PBEsol gives the point defect O_N in CaN2 (calcium diazenide) (#139) (sublattice concentration 1/16) a density of states within about 0.4 eV of the Fermi level of 0.457 states/eV per atom.

PBEsol gives the neutral point defect Cu_Au in AuCuSn2 (#187) (32-atom supercell) (remark: doubtful) a density of states within about 0.4 eV of the Fermi level of 0.314 states/eV per atom.

RPBE predicts that the neutral point defect B_i in ordered Ta0.25Nb0.75C (#187) (32-atom supercell) has a density of states within about 0.4 eV of the Fermi level of 0.345 states/eV per atom.

LDA predicts that Bi2GaSbTe6 (#8) has a density of states within about 0.4 eV of the Fermi level of 0.354 states/eV per atom.

RPBE predicts that the neutral point defect Vac_Mg in Mg (magnesium) (#225) (27-atom supercell) has a density of states within about 0.4 eV of the Fermi level of 0.515 states/eV per atom.

LDA gives Cu substituting for Co (site 1 of 2) in IrCo2NiAl4 (Pmmm) (12.5% Cu) a density of states within about 0.4 eV of the Fermi level of 0.449 states/eV per atom, a net spin moment of the cell of 0.001 μB and a largest spin moment on one atom of 0.001 μB.

r2SCAN gives the point defect O_N (site 2 of 2) in Ti4CN3 (#166) (O doping level: 16.7%) a density of states within about 0.4 eV of the Fermi level of 0.419 states/eV per atom.

r2SCAN predicts that the point defect Sb_Se (site 1 of 6) in ordered PtS0.5Se1.5 (#156) (sublattice concentration 1/18) (remark: doubtful: the average over energy may be far from the value at the Fermi level itself, and can even change the other way) has a density of states within about 0.4 eV of the Fermi level of 0.190 states/eV per atom.

PBEsol gives SrRuO3 (I4/mcm) a density of states within about 0.4 eV of the Fermi level of 0.573 states/eV per atom, a spin polarisation near the Fermi level of -16.95 % and a largest spin moment on one atom of 1.103 μB. In the lab, SrRuO3 (perovskite, Pnma) shows an ordered moment of 1.4 μB (for Ru, neutron diffraction).

LDA gives ZnAl2 (#71) a density of states within about 0.4 eV of the Fermi level of 0.344 states/eV per atom.

AM05 predicts that the point defect Ba_Sr in SrAl4 (#139) (sublattice concentration 1/5) has a density of states within about 0.4 eV of the Fermi level of 0.300 states/eV per atom.

BLYP predicts that the neutral point defect Vac_Y in YRu2Si2 (#139) (25-atom supercell) has a density of states within about 0.4 eV of the Fermi level of 0.509 states/eV per atom.

PBE gives fcc palladium (remark: doubtful) a density of states within about 0.4 eV of the Fermi level of 1.607 states/eV per atom.

PBEsol gives the point defect Bi_Sb in Mg6GaSb (#25) (sublattice concentration 1/4) a density of states within about 0.4 eV of the Fermi level of 0.434 states/eV per atom.

r2SCAN predicts that ordered Hf0.75Zr0.25N (#221) has a density of states within about 0.4 eV of the Fermi level of 0.293 states/eV per atom.

LAK gives the neutral point defect Vac_O (next to 2 Ru and 1 W) in WRu2IrO8 (#65) (24-atom supercell) a density of states within about 0.4 eV of the Fermi level of 0.527 states/eV per atom.